hexagonal strontium telluride (space group P63/mmc, No. 194), at 1.5 GPa by DFT-PBEsol (remark: without LO-TO splitting) → highest zone-center phonon 171 cm-1
tetragonal CeIrSi3 (space group I4mm, No. 107), on the lattice of LuIrSi3 by DFT-PBEsol (remark: without LO-TO splitting) → highest zone-center phonon 435 cm-1
orthorhombic Mg2ZrO4 (space group Imma, No. 74) by DFT-r2SCAN (remark: doubtful) → hole mass (harmonic mean over directions) 1.796 m_e
InAsS4 (space group I-4) by PET-OMat-S (machine-learned potential) → lowest optical phonon at the zone centre (negative if imaginary) 56.33 cm⁻¹
orthorhombic BeHgCdS3 (space group Imm2, No. 44) by SevenNet-0 (machine-learned potential) → shear modulus (Hill average) 20.53 GPa, Young's modulus (Hill average) 55.37 GPa, Poisson's ratio (Hill average) 0.349, longitudinal speed of sound in a polycrystal 4.093 km/s, transverse speed of sound in a polycrystal 1.973 km/s, elastic Debye temperature 235.8 K
RbAgSe (space group P63/mmc), on the lattice of KAgSe by DFT-r2SCAN → calculated band gap 0.73 eV
hexagonal TiTa2AlC2 (space group P63/mmc, No. 194), on the lattice of TiMo2AlC2 by DFT (LDA) → density of states within about 0.4 eV of the Fermi level 0.260 states/eV per atom
monoclinic Ba3SrCa2F6 (space group C2/m, No. 12) by DFT-r2SCAN → highest zone-centre vibration of the computed cell 301.3 cm⁻¹, energy of mixing from BaCaF2 and BaSrF2 in the R-3m structure 1.956 meV/atom
Mg2Cd3S4Se (space group R3m), +1.5% biaxial strain in the (10-10) plane by DFT-HSE06 → volume 25.4 Å³/atom
tetragonal Pd5SiAs (space group P4/mmm, No. 123) by DFT-r2SCAN → formation energy -0.41 eV/atom
rhombohedral Cd5SSe2Te2 (space group R3m, No. 160) by DFT-PBEsol → lowest optical phonon at the zone centre (negative if imaginary) 36.08 cm⁻¹
trigonal InAl3P2As2 (space group P3m1, No. 156) by optB86b-vdW → calculated smallest direct gap 1.658 eV
tetragonal AgNiSn (space group P42/mmc, No. 131) by DFT-HSE06 → volume 18.2 Å³/atom
BaCd2C3N6 (space group C2/m) by DFT (LDA) (remark: doubtful: it includes the strain energy of another functional's geometry) → energy of mixing from CdCN2 and BaCN2 in the R-3m structure 6.946 meV/atom
tetragonal PbGe7 (space group P-4m2, No. 115) by MACE-MPA-0 (machine-learned potential) (remark: without LO-TO splitting) → highest zone-center phonon 256 cm-1
tetragonal WNi8 (space group I4/mmm, No. 139) by HISS → density of states within about 0.2 eV of the Fermi level 0.461 states/eV per atom
AgMgAsS4 (space group I-4) by MACE-MPA-0 (machine-learned potential) → shear modulus (Hill average) 12.67 GPa, Young's modulus (Hill average) 32.29 GPa, elastic constant C11 45.42 GPa, elastic constant C12 22.08 GPa, elastic constant C13 17.41 GPa, elastic constant C33 24.20 GPa
SrHfN2 (space group P4/nmm) by optB88-vdW → calculated band gap 1.53 eV
tetragonal Rh5Co (space group P4/mmm, No. 123), at 3 GPa by DFT-PBEsol → density of states within about 0.4 eV of the Fermi level 1.359 states/eV per atom, highest zone-centre vibration of the computed cell 262.5 cm⁻¹, largest spin moment on one atom 1.521 μB
orthorhombic ordered In0.8Al0.2N (space group Imm2, No. 44) by HISS → hole mass (harmonic mean over directions) 0.780 m_e
trigonal CaAg2As2 (space group P-3m1, No. 164) by MACE-MPA-0 (machine-learned potential) (remark: doubtful: it relaxed to a cell whose proportions differ from the given one's by over 8%) → bulk modulus 46 GPa
tetragonal SrAgF4 (space group I4/mcm, No. 140), on the lattice of CaAgF4 by DFT-PBEsol → lowest optical phonon at the zone centre (negative if imaginary) 67.07 cm⁻¹
orthorhombic MgHg2ZnTe4 (space group Pmm2, No. 25), on the lattice of CdHg2ZnTe4 by MACE-MPA-0 (machine-learned potential) (remark: without LO-TO splitting) → highest zone-center phonon 221 cm-1
rhombohedral ordered SnSe0.75Te0.25 (space group R-3m, No. 166) by DFT-HSE06 → volume 28.4 Å³/atom